r²SCAN run on amorphous Ga2O3, O atom (bonded to 3 Ga; 3.26 Å from the defect) at an O vacancy holding one H (charge -1; as H on metal; the missing O was bonded to 3 Ga; nearest metals Ga at 1.7 Å, Ga at 1.9 Å, Ga at 2.1 Å, Ga at 3.1 Å and Ga at 3.3 Å) (remark: such values missed their lab check; a learned potential made the glass; metals trap two of the electrons; includes a lasting rearrangement of the glass) finished: quadrupole coupling C_Q of ¹⁷O = 4.95 MHz, field-gradient asymmetry η = 0.48
CCSD(T)//ωB97X-D3(BJ) run on silyl-transfer reaction Pt(CH₃)₂(CO)₂ + Si₂H₆ → Pt(SiH₃)(CH₃)(CO)₂ + SiH₃CH₃ in the gas phase (remark: not checked against measurements; a far lower saddle may exist; its basis overbinds saddles with such heavy atoms, so the barrier is probably too low) finished: transition-state enthalpy at 298 K (relative to the separated reactants, singlet path, step 1 of 2) = 86.8 kJ/mol
harmonic transition-state theory on RPBE//rev-vdW-DF2 run on HCl* dissociation to Cl* + H* on Cl-precovered (11.4 nm⁻²) Al-terminated Al₃Ti(110), A = 1.4 nm² (remark: the layer has a lower arrangement that the search missed; the surface itself rearranges; counts from the reactant's rearranged layer; the top may be too high, as its layer is in a higher form than the reactant's; may include a further rebuilding of the surface) finished: log10 of the reaction probability per collision from the gas (300 °C, if the layer doesn't block it) = -12.0
r²SCAN run on a-InZnO (In:Zn = 2:1), In atom (bonded to 6 O; 3.67 Å from the defect) at interstitial H (charge +1; as a hydroxyl; nearest metals In at 2.6 Å, In at 2.7 Å, In at 2.8 Å, In at 2.9 Å and In at 3.0 Å) (remark: such values missed their lab check, which had only other elements; a learned potential made the glass) finished: quadrupole coupling C_Q of ¹¹⁵In = 279 MHz, field-gradient asymmetry η = 0.82
r²SCAN run on GaP (F-43m) with Sc on 3.12% of the Ga sites (7.7×10²⁰ cm⁻³), periodic array of neutral dopants, at the undoped r2SCAN lattice, no spin-orbit coupling (remark: not checked against measurements) finished: number of free carriers per dopant in the host's bands = 0.00
harmonic transition-state theory on rev-vdW-DF2 run on reaction Ni(iPr-amd)2* → Ni(iPr-amd)* + iPr-amd* on Ni/Si-terminated NiSi(111) precovered with 0.6 iPr-amd per nm², 1.54 nm² cell, iPr-amd: N,N'-diisopropylacetamidinate (remark: this method missed its lab check on clean surfaces' barriers; the surface itself rearranges; the layer rearranges into a higher form than its reference, and a lower one may exist; DFT didn't follow the whole path; may be too fast, as any rise to the separated fragments isn't counted) finished: log10 of the forward rate constant in s⁻¹ (200 °C) = 0.6, log10 of the forward rate constant in s⁻¹ (300 °C) = 2.8, log10 of the forward rate constant in s⁻¹ (400 °C) = 4.4, log10 of the reaction probability per collision from the gas (300 °C, if the layer doesn't block it) = -0.1
transition-state theory on HSE06-D3(BJ)//r²SCAN+rVV10 run on amorphous SiO₂ surface with an F coverage of 4.1 nm⁻², ligand transfer F* + SOCl2 → Cl* + SOFCl, which hands Cl to a top Si atom (originally bonded to 3 O and 1 F), cell area 1.45 nm² (remark: r2SCAN+rVV10 missed its lab check on barriers; one patch of a glass that a learned potential made; the surface is metastable, as it has a lower form) finished: log10 of the rate of crossing the barrier in s⁻¹ (from the gas at 1 Torr, per free site, 150 °C) = -23.4, log10 of the rate of crossing the barrier in s⁻¹ (from the gas at 1 Torr, per free site, 250 °C) = -18.7, log10 of the rate of crossing the barrier in s⁻¹ (from the gas at 1 Torr, per free site, 350 °C) = -15.5, log10 of the rate constant of crossing the barrier in s⁻¹ (from the adsorbed state, 150 °C) = -18.0, log10 of the rate constant of crossing the barrier in s⁻¹ (from the adsorbed state, 250 °C) = -12.3, log10 of the rate constant of crossing the barrier in s⁻¹ (from the adsorbed state, 350 °C) = -8.4
r²SCAN run on a-GaZnO (Ga:Zn = 5:1), Zn atom (bonded to 4 O; 3.62 Å from the defect) at an O vacancy holding one H (charge +1; as H on metal; the missing O was bonded to 3 Ga and 1 Zn; nearest metals Ga at 1.7 Å, Ga at 2.1 Å, Ga at 2.3 Å, Zn at 2.8 Å and Ga at 3.5 Å) (remark: not checked against measurements; a learned potential made the glass; without the cell's charged background, about 0.2 eV higher per unit of positive charge; with the core hole its sign may differ) finished: initial-state Zn 1s binding-energy shift (relative to its element's mean in the defect-free film) = 0.41 eV, initial-state Zn 1s binding-energy shift (relative to the same atom without the defect) = 0.32 eV
r²SCAN+rVV10 on r²SCAN geometries run on hexagonal Ru (elemental ruthenium) [P6₃/mmc], cleavage along a (0001) plane doped with Ta at Ru sites, Ta coverage of the plane 15.79 atoms nm⁻² or 1 per primitive 1×1 cell, no net cell charge, cleavage through a 2.13 Å interlayer gap (remark: not checked against measurements; may be of another magnetic state) finished: relaxed work of separation (both faces together) = 6.48 J/m²
rev-vdW-DF2 run on surface reaction SiBr₃I(a) → SiBr₂I(a) + Br(a) on the Si termination of HfSi(210) (unit cell axes b < c < a) (remark: this method missed its lab check; a lower path, on which other bonds change too, may exist; the barrier may be too low, as DFT didn't follow the whole path; it probably has a faster way to split) finished: energy of the transition state relative to the gas-phase reactant = -2.31 eV
HSE run on zinc-blende GaAs [F-43m], O on As's site next to a vacancy of As, net spin 0 μB at charge 0 and 1 μB at charge -1 (remark: one charge is never the lowest (negative U); the same atoms are lower as another defect) finished: transition level above valence band (0/-1) = 1.21 eV, transition level below conduction band (0/-1) = 0.14 eV
r²SCAN ΔSCF on HSE06 geometries run on amorphous Al₂O₃ capped with amorphous ZrO₂, Zr atom (bonded to 4 O at 1.94 to 2.01 Å; 2.4 Å from the defect's centre; 1.1 Å into the amorphous ZrO2 from the interface) at an O vacancy (charge +2; 1.1 Å into the amorphous Al2O3 from the interface) in a stack (remark: atoms' shifts narrowly missed their lab check; one small model of the interface) finished: core-level Zr 3d binding-energy shift (relative to the same atom without the defect) = 0.59 eV
HSE run on rutile GeO2 [P42/mnm], W on Ge's site, charge +1, spin 1/2, about D2h symmetry, nucleus: O with 2 Ge at 1.89 to 1.94 Å and 1 W at 1.94 Å, 1.94 Å from the atom with the most spin, mean of 4 alike finished: isotropic ¹⁷O hyperfine coupling a = 4.57 MHz, axial ¹⁷O hyperfine coupling b (A∥ = a + 2b) = -2.89 MHz, quadrupole coupling eQVzz/h of ¹⁷O = 4.13 MHz, field-gradient asymmetry η = 0.83, net spin on the atom (in its Voronoi cell) = 0.031 electrons, net s spin on the atom (in its PAW sphere) = -0.001 electrons
HSE06 on r²SCAN geometries run on a-InGaO (In:Ga = 1:5), O atom (bonded to 3 Ga; 3.46 Å from the defect) at an O vacancy (charge +2; the missing O was bonded to 3 Ga; nearest metals Ga at 2.1 Å, Ga at 2.5 Å, Ga at 2.8 Å, Ga at 3.1 Å and Ga at 3.2 Å) (remark: such values missed their lab check; a learned potential made the glass) finished: quadrupole coupling C_Q of ¹⁷O = 5.22 MHz
HSE run on h-boron nitride [P6₃/mmc], Vac_B center, μ_tot(q = -2) = 1 μB, μ_tot(q = -3) = 0 μB, q = -2 in a metastable atomic configuration (remark: an unsure charge correction; one vibration describes it poorly; such values missed their lab check) finished: Huang Rhys factor (charge -2, from the geometry of charge -3) = 40, effective phonon energy (charge -2, along the -2/-3 configuration coordinate) = 31 meV, Huang Rhys factor (charge -3, from the geometry of charge -2) = 7.9, effective phonon energy (charge -3, along the -2/-3 configuration coordinate) = 72 meV, emission width at 0 K (electron capture at charge -2) = 0.36 eV
r²SCAN-D4//ωB97X-D3(BJ) run on the gas-phase dissociation Co(vtms)(CO)2(NO) → Co(CO)2(NO) + SiMe3(vinyl), vtms: vinyltrimethylsilane (remark: not checked against measurements) finished: bond dissociation energy at 0 K = 1.50 eV
PW6B95-D3(BJ)//ωB97X-D3(BJ) run on pre-reactive complex for the oxidative addition reaction Rh(CH₂CHCH₂)(CO) + SiH₂Cl₂ → Rh(CH₂CHCH₂)(SiH₂Cl)Cl(CO) in the gas phase, S = 0 (remark: not checked against measurements) finished: enthalpy at 298 K relative to the separated reactants = -133.0 kJ/mol
r²SCAN+rVV10 run on a-ZrO₂, one triplet O2 molecule, at one cell's bottleneck, in a ring of 4 Zr and 4 O atoms, centred 1.43 Å from the nearest atom of the undisturbed glass, closest contact O to O 2.07 Å, at the transition state (remark: a learned potential made the glass; the search can miss sites where the gas takes an electron or reacts; for the intact gas, which may also react with the glass; the gas is partly an ion, which semilocal DFT favours; some of the gas's spin passes to the glass; a lower path may be missing) finished: Bader charge of the molecule = -0.55 e, share of the free molecule's spin that stays on it = 0.65, bond length in the molecule = 1.325 Å, largest displacement of an atom of the glass = 0.88 Å, strain energy of the glass = 2.04 eV
r²SCAN run on wurtzite gallium mononitride, Li_Ga-Si_Ga pair, defect charge of -1 finished: Bader charge of N (one atom 1.1 Å from the defect's centre) = -1.93 e, Bader charge of N (one atom 2.0 Å from the defect's centre) = -1.85 e, Bader charge of N (mean over 2 atoms 2.6 Å from the defect's centre) = -1.65 e, Bader charge of Ga (mean over 4 atoms 2.7 Å from the defect's centre) = 1.61 e, Bader charge of N (mean over 2 atoms 3.0 Å from the defect's centre) = -1.85 e, Bader charge of N (one atom 3.4 Å from the defect's centre) = -1.65 e
r²SCAN+rVV10 run on hydroxylated monoclinic HfO₂(-111) with 2.3 terminal OH, 2.3 bridging OH and 2.3 H₂O per nm², with C₂H₄ adsorbed, intact molecule, surface coverage 0.76 nm^-2 finished: deformation energy of the surface = 0.07 eV, deformation energy of the adsorbate = 0.00 eV, interaction energy of the deformed adsorbate and surface = -0.53 eV, nonlocal dispersion term of the adsorption energy = -0.22 eV, zero-point energy change on adsorption = 0.06 eV, highest harmonic wavenumber of the adsorbate = 3230 cm-1
r²SCAN+rVV10 run on amorphous SiO_x network with stoichiometry x = 1.75 (represented by Si₄₀O₇₀), reaction Si-O + HBr → Si-Br + H-O of one molecule with one Si-O bond, single 1.63 Å Si-O bond singled out for a low TS, attacked Si center bearing 3 O and 1 Si, outgoing O attached to 2 Si with its other bond 129° from the one that breaks (remark: this method missed its lab check on reaction energies; the glass is a bond-switching model) finished: free energy of reaction (each gas at 1 bar, 25 °C) = 0.68 eV, free energy of reaction (each gas at 1 bar, 400 °C) = 1.25 eV, free energy of reaction (each gas at 1 bar, 900 °C) = 1.99 eV
HSE run on γ-InSe [R3m], interstitial Fe (remark: a lower state may be missing; less sure for a partly filled d or f shell; this method missed its lab check) finished: transition level above valence band (+2/+1) = 0.68 eV, transition level below conduction band (+2/+1) = 0.46 eV
rev-vdW-DF2 run on unfunctionalized AlN(10-10), ordered monolayer of the alcohol C8H18O (R-OH → RO* + H*, R = octyl, H* on a surface anion), 4.32 molecules per square nanometre, with 2 in the computational cell (remark: this kind of calculation missed its lab check) finished: monolayer thickness (from the uncoated surface's top atom to the molecules', not counting H) = 9.0 Å
r²SCAN run on α-aluminum(III) oxide, Cl_O-F_O pair, defect charge of -2 (remark: such values missed their lab check) finished: initial-state O 1s binding-energy shift from the perfect crystal (one atom 3.3 Å from the defect's centre) = -1.96 eV, initial-state O 1s binding-energy shift from the perfect crystal (one atom 3.6 Å from the defect's centre) = -1.37 eV
HSE run on B1 magnesium monoxide, Rh_Mg center, charge 0, spin 1/2, about D4h symmetry, nucleus: Mg with 6 O at 2.09 to 2.13 Å, 2.98 Å from the atom with the most spin, mean of 8 alike (remark: the isotropic part lacks core polarization) finished: isotropic ²⁵Mg hyperfine coupling a = 0.46 MHz, axial ²⁵Mg hyperfine coupling b (A∥ = a + 2b) = -0.14 MHz
r²SCAN+rVV10 run on β-Si₃N₄(0001) with surface densities of 6.0 nm⁻² for NH₂ and 6.0 nm⁻² for NH, gain peak (mostly the antisymmetric N-H stretch of hydrogen-bonded NH2 bonded to Si) in the infrared difference spectrum (after less before, reacting groups only, field normal to the surface, 20 cm-1 line width) of the step N-H* + RuCp2 → N-Ru(C5H5)* + CpH, simulation cell of 1.5 nm² (remark: not checked against measurements; the product may have lower forms) finished: infrared intensity gained (per cell, as that of one line of the same height) = 18 km/mol
rev-vdW-DF2 run on bare Mo(110), band of the symmetric Mo-C stretch of CH3 bonded to three Mo (one mode per cell) at the reacting site after the step OMe* → O* + CH3* (earlier: OMe is adsorbed alone), 1.1 nm² cell (remark: not checked against measurements; the product may have lower forms) finished: infrared intensity (per cell, field normal to the surface) = 0.3 km/mol
r²SCAN+rVV10 run on clean (11-20)-oriented AlN surface, neutral Be atom on Al's site, simulation cell of area 1.07 nm² (remark: includes a rearrangement of the surface; its k-points omit Γ, so the gap may be too wide) finished: highest occupied level of the slab (with Be in the top atomic layer, relative to vacuum) = -5.70 eV, lowest unoccupied level of the slab (with Be in the top atomic layer, relative to vacuum) = -5.12 eV, highest occupied level of the slab (with Be in the second atomic layer, relative to vacuum) = -5.85 eV, lowest unoccupied level of the slab (with Be in the second atomic layer, relative to vacuum) = -5.12 eV
HISS run on an As vacancy near the interface of HfO2 on GaAs(110), 3.1 Å into the GaAs from interface 1, the upper (110) face of GaAs against HfO2, at a site bonded to 4 Ga (remark: one site in one model; the defect moves or rebonds away from this site; not converged with the cell's size; the same calculation in HSE06 missed its lab check) finished: effective correlation energy U (charge -2) = -0.66 eV
r²SCAN run on 2H-moly disulfide, Cl_S-N_S pair, C_3v-symmetric center with charge 0, 2H host at measured lattice parameters finished: mean distance from N to 3 Mo neighbours (for the defect's N) = 1.992 Å, net spin moment = 0 μB
HSE06 ΔSCF on r²SCAN+rVV10 geometries run on Si(100)-(2×1), with one H on each dimer atom, C atom (in C13H17HfO; bonded to 3 H and C; 3.8 Å above the adsorbate-free surface's top heavy atom) of the adsorbed product of the step Si-H* + Hf(MeCp)2Me(OMe) → Si-Hf(MeCp)2(OMe)* + CH4, coverage 0.85 per nm² (remark: not checked against measurements; the product may have lower forms) finished: core-level C 1s binding-energy shift (relative to C bonded to 3 H and C in gaseous Hf(MeCp)2Me(OMe)) = -0.34 eV
PBEsol on r²SCAN geometries run on an extra Y atom in hydrogenated amorphous silicon carbonitride (SiCN:H) with 21% H, charge +1, Fermi level at mid-gap, mean over cells' lowest sites (remark: not checked against measurements; the glass is a bond-switching model; the guest binds to a flaw of the glass in some cells; the glass settled further in some cells) finished: solution energy (against bulk Y) = -2.10 eV, solution energy (against a free Y atom) = -6.71 eV